We ran DD-PBE0 on HSE06 geometries on the Lu(Hf)-Cu(i) associate in monoclinic hafnium oxide (charge +1, spin 1/2, about C1 symmetry, nucleus: O with 1 Cu at 1.92 Å and 3 Hf at 2.14 to 2.21 Å, 1.92 Å from the atom with the most spin) and found that its isotropic ¹⁷O hyperfine coupling a is -39.8 MHz, its axial ¹⁷O hyperfine coupling b (A∥ = a + 2b) is -16.7 MHz, its quadrupole coupling eQVzz/h of ¹⁷O is -3.25 MHz and its net spin on the atom (in its Voronoi cell) is 0.093 electrons.